Computed values

LDA gives a 5-layer stack of WS2 in AbA BcB CbC AcA CbC stacking (sites lettered from the bottom, anions in capitals) (remark: not checked against measurements) a change in average atomic-site electrostatic potential from layer 1 to layer 2 (numbered from the bottom up) of -66.5 mV, a change in average atomic-site electrostatic potential from layer 2 to layer 3 (numbered from the bottom up) of -0.2 mV, a change in average atomic-site electrostatic potential from layer 3 to layer 4 (numbered from the bottom up) of 77.7 mV and a change in average atomic-site electrostatic potential from layer 4 to layer 5 (numbered from the bottom up) of -90.2 mV.

HSE06 on r²SCAN+rVV10 geometries gives a 5-layer stack of WSe2 in AbA CaC AbA BaB AcA stacking (stacking written from the bottom layer up, anion sites capitalized) (remark: not checked against measurements) a change in average atomic-site electrostatic potential from layer 1 to layer 2 (numbered from the bottom up) of 51.0 mV, a change in average atomic-site electrostatic potential from layer 2 to layer 3 (numbered from the bottom up) of -44.3 mV, a change in average atomic-site electrostatic potential from layer 3 to layer 4 (numbered from the bottom up) of -1.1 mV and a change in average atomic-site electrostatic potential from layer 4 to layer 5 (numbered from the bottom up) of -51.4 mV.